Calculated properties

breakdown of RuO(CH2CHCHCH2) already adsorbed on ruthenium (10-15) into RuO* and CH2CHCHCH2* / harmonic transition-state theory on optB88-vdW//rev-vdW-DF2 (remark: the same calculation in rev-vdW-DF2 missed its lab check on barriers) / log10 of the backward rate constant in s⁻¹ (300 °C, per site at unit coverages): 5.9
In cluster with 4 atoms on Rh(111), most stable 3D or vertical isomer / GGA-PBEsol / shortest In-In distance within the cluster: 3.02 Å / shortest distance to a surface Rh atom: 2.59 Å / net Bader charge on the cluster: 1.18 e / net Hirshfeld spin moment on the cluster: 0.0 μB / adhesion energy against the free cluster frozen in this shape (positive if bound): 8.89 eV
AlP (F-43m) with Sn on 1.56% of the Al sites (3.8×10²⁰ cm⁻³), periodic array of neutral dopants, at the undoped r2SCAN lattice, no spin-orbit coupling / LAK on r2SCAN geometries (remark: not checked against measurements) / Fermi level above the conduction band edge (undoped host with as many electrons in jellium): 0.214 eV
amorphous SiO2 surface model (OH coverage = 4.1 nm⁻²), loss peak (mostly the O-H stretch of OH bonded to Si) in the infrared difference spectrum (after less before, reacting groups only, field normal to the surface, 20 cm-1 line width) of the step O-H* + SiMe3(NC4H8) → O-SiMe2(NC4H8)* + CH4, A_cell = 1.5 nm² / r2SCAN+rVV10 (remark: such values missed their lab check in r2SCAN+rVV10; one small patch, and a learned potential made the glass; the product may have lower forms) / harmonic wavenumber: 3850 cm-1
Ge, Au at a substitutional site (Au(Ge)), lowest formation energy configuration for each q / HSE (remark: the spin is unsure) / transition level above valence band (0/-1): 0.25 eV / pressure coefficient of the transition level's height above the valence band (0/-1): -5 meV/GPa / pressure coefficient of the transition level's depth below the conduction band (0/-1): 56 meV/GPa; vs experiment: Ge (Fd-3m): defect level above the valence band = 0.15 eV (for Au, acceptor, Au- ion)
gas-phase reaction between Si(CH3)4 and GeH2 yielding the insertion product CH3GeH2Si(CH3)2CH3 / transition-state theory with Eckart tunneling on ωB97M-V//ωB97X-D3(BJ) (remark: this method missed its lab check on rates; may be far slower at low pressure) / log10 of the reaction probability per collision (100 °C, high-pressure limit): -15.1 / log10 of the reaction probability per collision (200 °C, high-pressure limit): -12.9 / log10 of the reaction probability per collision (300 °C, high-pressure limit): -11.4 / log10 of the reaction probability per collision (400 °C, high-pressure limit): -10.4
monoclinic Hf0.75Zr0.25O2, space group P21/c, with Si substituted on 6.25% of the cation sublattice, fully relaxed, single Hf23Zr7Si2O64 SQS / r2SCAN+rVV10 (remark: not checked against measurements) / mean optical permittivity: 4.55
AlSb (F-43m, No. 216), under uniaxial tension along [100], all other stress components relaxed / r²SCAN / true tensile stress (at 1% tensile strain): 0.62 GPa / true tensile stress (at 2.5% tensile strain): 1.57 GPa / true tensile stress (at 5% tensile strain): 3.27 GPa / true tensile stress (at 7.5% tensile strain): 5.01 GPa / true tensile stress (at 10% tensile strain): 6.82 GPa / true tensile stress (at 12.5% tensile strain): 8.62 GPa
C on Ga's site with added H near the interface of Si3N4 on the polar faces of GaN, distance from interface 1 3.7 Å, within GaN, (0001) Ga-face in contact with Si3N4 / HSE (remark: one site in one model; not checked against measurements) / binding energy (positive if bound) relative to interstitial H 4.9 Å into the GaN (Fermi level at the CBM of GaN): 3.31 eV
ZrO2 in the monoclinic P21/c phase, Y substituting on 3.12% of cation sites and Cl on 1.56% of anion sites, fully relaxed, single Zr31YO63Cl SQS / r2SCAN+rVV10 / mean Bader charge of Y: 2.23 e / mean Bader charge of Zr: 2.68 e / mean Bader charge of O: -1.34 e / mean Bader charge of Cl: -0.71 e
amorphous In-Ga-Zn oxide (In:Ga:Zn = 2:3:1), O atom (bonded to 1 In and 2 Ga; to 2 In and 1 Ga without the defect; 1.83 Å from the defect) at interstitial H (charge -1; as a hydroxyl; nearest metals Ga at 2.4 Å, Zn at 2.6 Å, In at 2.8 Å, Ga at 3.0 Å and Ga at 3.1 Å) / LAK on r2SCAN geometries (remark: such values missed their lab check; a learned potential made the glass; metals trap two of the electrons, and in HSE06 such forms are almost never as stable as charge +1; includes a lasting rearrangement of the glass) / quadrupole coupling C_Q of ¹⁷O: 3.04 MHz
fcc Al Σ3(111)[1-10] symmetric tilt GB (coherent twin) with Cu solute, on Al sites, solute coverage 7.24 atoms/nm² / r2SCAN + Landauer transport (remark: this method missed its lab check on pure metals' clean boundaries; the solute hardly binds there; the solute's site lies off the boundary plane; may not be converged) / specific resistance added to the clean boundary's: 0.095 fΩ m² / specific resistance: 0.231 fΩ m² / mean electron reflection probability: 24.3 % / Landauer conductance per area: 1.056 ×10¹⁵ S/m²
3C-SiC (F-43m), N on C's site next to a vacancy of Si, in its lowest form at each charge / HSE (remark: the spin is unsure; a charge isn't stable at this strain; not checked against measurements) / transition level above the valence band top at +2% biaxial strain in the (001) plane in the most favourable orientation (+1/0): -0.057 eV
InP (F-43m, No. 216), Cu interstitial at the In-core 90° Shockley partial dislocation, Burgers vector 1/6⟨112⟩, line along ⟨110⟩, glide plane (111), core structure: glide set, with the double-period reconstruction, one defect per 16.7 Å of line / r²SCAN (remark: this method missed its lab check in Si; includes the potential of a charged line, which depends on the cell) / binding energy to the dislocation (positive if they attract, Fermi level 0.54 eV above the valence band): 0.84 eV / binding energy to the dislocation (positive if they attract, Fermi level 1.03 eV above the valence band): 0.84 eV
dangling bond on a silicon atom with two Si and one O nearest neighbors, in the vicinity of the SiO2/Si(001) interface, 1.2 Å into the Si from interface 1, total charge 0, reaction: Si-H + NH3 → Si-NH2 + H2 / r2SCAN+rVV10 + transition-state theory with a kT/h prefactor (remark: one path at one site in one model; not checked against measurements) / log10 of the zero-point-corrected forward rate per second (at 125 °C): 4.9 / log10 of the zero-point-corrected forward rate per second (at 400 °C): 8.4 / log10 of the zero-point-corrected reverse rate per second (at 125 °C): 1.2 / log10 of the zero-point-corrected reverse rate per second (at 400 °C): 6.2
Ni substituting for Al at the Σ5 (310)[001] symmetric tilt grain boundary in RhAl with the CsCl structure, substitutional at the most compressed Al site, one solute per 0.84 nm² / r²SCAN (remark: not checked against measurements) / segregation energy from a substitutional site in bulk RhAl (negative if bound): 0.45 eV
free-standing (-111) slab of monoclinic (P21/c) Hf0.5Zr0.5O2 with 6 cation layers, Hf and Zr in alternate planes, with 2 H2O taken up on each face, doped with 1 La for Hf and 1 interstitial H per 44 Å² cell, dopants in the second cation layer at the face with the higher vacuum level before doping / r2SCAN+rVV10 (remark: this method missed its lab check) / segregation energy from the film's middle (negative if favorable): 0.010 eV per La
gaseous ZrH2F, name: fluorodihydridozirconium / G0W0@ωB97X-D3(BJ)//ωB97X-D3(BJ) (remark: not checked against measurements) / binding energy of occupied level 1 (counted from the highest, with levels of like energy grouped): 7.8 eV / binding energy of occupied level 2 (counted from the highest, with levels of like energy grouped): 10.5 eV / binding energy of occupied level 3 (counted from the highest, with levels of like energy grouped): 11.3 eV / binding energy of occupied level 4 (counted from the highest, with levels of like energy grouped): 15.2 eV / binding energy of occupied level 5 (counted from the highest, with levels of like energy grouped): 15.6 eV / binding energy of occupied level 6 (counted from the highest, with levels of like energy grouped): 34.7 eV
amorphous In-Zn oxide (In:Zn = 1:2), O atom (bonded to 4 In at 2.09 to 2.31 Å), defect-free, quenched sample 6 / r²SCAN (remark: such values missed their lab check; a learned potential made the glass) / quadrupole coupling C_Q of ¹⁷O: 2.08 MHz / field-gradient asymmetry η: 0.18
trigonal YOF, substitutional N on the O site (N(O)), under the most favourable growth conditions for the dopant, Δμ_N = -1.03 eV and Δμ_O = -4.68 eV relative to the elemental phases / r2SCAN with HSE06 band edges (remark: not checked against measurements) / formation energy with Fermi level at valence band top (charge +3): -3.48 eV / formation energy with Fermi level at valence band top (charge +2): -2.02 eV / formation energy with Fermi level at valence band top (charge 0): 2.28 eV / formation energy with Fermi level at valence band top (charge -1): 4.78 eV / formation energy with Fermi level in mid gap: 1.46 eV
GaN, substitutional Re on the Ga site (Re(Ga)), charge state +2, 2 unpaired electrons, free-carrier scattering neglected, defect concentration 1 × 10²⁰ cm⁻³ / PBEsol (partly with r2SCAN force constants) + T-matrix and Boltzmann transport (remark: the same calculation in r2SCAN missed its lab check on dopants that give free carriers; leaves out scattering by the defect's spin or reorientation; from a small supercell, whose images affect the defect strongly) / mean phonon-defect scattering rate from the mass change alone (1 THz): 0.16 ns⁻¹ / mean phonon-defect scattering rate from the mass change alone (1.5 THz): 1.0 ns⁻¹ / mean phonon-defect scattering rate from the mass change alone (2 THz): 4.6 ns⁻¹ / mean phonon-defect scattering rate from the mass change alone (3 THz): 95 ns⁻¹ / mean phonon-defect scattering rate from the mass change alone (4 THz): 63 ns⁻¹ / mean phonon-defect scattering rate from the mass change alone (6 THz): 31 ns⁻¹
ZnSnO3 glass, reaction Zn-O + H2 → Zn-H + H-O of one molecule with one Zn-O bond, one typical site, d(Zn–O) = 2.07 Å, ∠Zn–O–X = 80°, 109° and 125° to this bond, attacked Zn coordination 4 O, leaving O coordination 3 Zn + 1 Sn / r2SCAN on r2SCAN+rVV10 geometries (remark: the same calculation in r2SCAN+rVV10 missed its lab check on reaction energies; a learned potential made the glass; other bonds change too; the search is unsure in glasses with a metal; reducing the cations instead may be far more favourable; the energy may include a settling of the glass) / reaction energy (from the free gas and the empty glass, negative if favourable): 1.68 eV
O dangling bond on an O with a single Al neighbor near the interface of amorphous Al2O3 on single-layer MoS2, 0.9 Å into the amorphous Al2O3 from interface 2, total charge 0, reaction: O-H → bare O + H on a nearby anion / HSE06+D3(BJ) (remark: one path at one site in one model; the atom ends bonded to another, not bare; a route with other bond changes is lower; not checked against measurements) / reverse barrier: 0.28 eV
a 6-atom Sn cluster on Si(111), with one CH3 on each top Si atom, unreacted with the surface / HSE06+D3(BJ)//r2SCAN+rVV10 (remark: the same calculation in r2SCAN+rVV10 missed its lab check) / energy of the heaped or upright form less the flat-lying form: -1.33 eV
reaction Cu(dmap)* → Cu(CH3N(CH3)CH2C(CH3)O)* + H* on Al/Cu-terminated η2-CuAl(001) (axes b < c < a), dmap: 1-dimethylamino-2-propoxide / harmonic transition-state theory on optB88-vdW//rev-vdW-DF2 (remark: the same calculation in rev-vdW-DF2 missed its lab check on barriers; the barrier may be too low, as DFT didn't follow the whole path) / log10 of the forward rate constant in s⁻¹ (200 °C): -0.3 / log10 of the forward rate constant in s⁻¹ (300 °C): 2.1 / log10 of the forward rate constant in s⁻¹ (400 °C): 3.8 / log10 of the backward rate constant in s⁻¹ (300 °C, per site at unit coverages): 3.9
Y adatom on Pd(100) / GGA-PBEsol (remark: the same calculation in r2SCAN+rVV10 missed its lab check on barriers) / hopping diffusion barrier in the easiest direction: 0.711 eV / barrier for exchange with a surface atom: 0.961 eV
anatase TiO2 (I41/amd, No. 141), substitutional Cr on the Ti site (Cr(Ti)), charge 0, spin 1, about C2v symmetry, nucleus: O with 1 Cr at 1.89 Å and 2 Ti at 1.95 to 1.99 Å, 1.89 Å from the atom with the most spin, mean of 2 alike / DD-PBE0 on HSE06 geometries / isotropic ¹⁷O hyperfine coupling a: 3.83 MHz / axial ¹⁷O hyperfine coupling b (A∥ = a + 2b): -3.19 MHz / quadrupole coupling eQVzz/h of ¹⁷O: -3.27 MHz / net spin on the atom (in its Voronoi cell): -0.001 electrons
Ti2CN (I41/amd), Pd migration by the vacancy mechanism, an ordered alloy, on Ti's site, paired with a vacancy of Ti / optB86b-vdW on r2SCAN geometries (remark: not checked against measurements; activation energies built on it missed their lab check) / migration barrier (in all three dimensions): 3.75 eV / top of the highest hop in which the guest moves (above the lowest guest-vacancy pair): 1.66 eV
CoCp(CO)2 adsorbed on bare wurtzite ZnO(10-10), non-dissociative adsorption, θ = 0.75 nm⁻² / r2SCAN+rVV10 / shortest bond from adsorbate Co to surface Zn: 2.41 Å / shortest bond from adsorbate O to surface Zn: 2.08 Å / shortest bond from adsorbate C to surface O: 1.36 Å / largest change in Co-C bond length on adsorption: 0.177 Å / largest change in C-O bond length on adsorption: 0.093 Å / largest change in C-C bond length on adsorption: 0.023 Å
zircon-type HfSiO4, substitutional Sc on the Hf site (Sc(Hf)), charge 0, spin 1/2, about C1 symmetry, nucleus: Hf with 8 O at 2.07 to 2.30 Å, 2.16 Å from the atom with the most spin / DD-PBE0 on HSE06 geometries (remark: a lower, rearranged state exists) / net spin on the atom (in its Voronoi cell): -0.012 electrons
AlP (F-43m), in tension along [110], other stresses relaxed / r²SCAN / strain energy (at 30% tensile strain): 445.3 meV/atom
SiH3Cl* dissociation into SiH2Cl* and H* on Si-terminated NbSi2(10-12) with 9.1 preadsorbed Cl atoms per nm², lateral cell area: 1.53 nm² / harmonic transition-state theory on optB88-vdW//rev-vdW-DF2 (remark: the same calculation in rev-vdW-DF2 missed its lab check on clean surfaces' barriers; the surface itself rearranges; the layer rearranges into a lower form than its reference; an adsorbed state may be short-lived; the layer has a lower arrangement that the search missed; counts from the reactant's rearranged layer; the top may be too high, as its layer is in a higher form than the reactant's; the search may have missed a lower arrangement of the layer; may include a further rebuilding of the surface; the barrier may be far too high, as the top wasn't joined to the reactant; no saddle, as the path falls straight to the products) / log10 of the forward rate constant in s⁻¹ (200 °C): 2.3 / log10 of the forward rate constant in s⁻¹ (300 °C): 3.6 / log10 of the forward rate constant in s⁻¹ (400 °C): 4.5